DFT-r2SCAN gives the (212) TaPa2LiO8 surface in P-42m, tetragonal a γ_surf of 1.02 J/m2.

r²SCAN+DMFT on the frontier bands at 600 K predicts that RuCa2O4 in Pbca, orthorhombic (bands: r2scan, kelvin: 600) has an instantaneous local moment √⟨m_z²⟩ from DMFT for the frontier bands of 1.99 μ_B.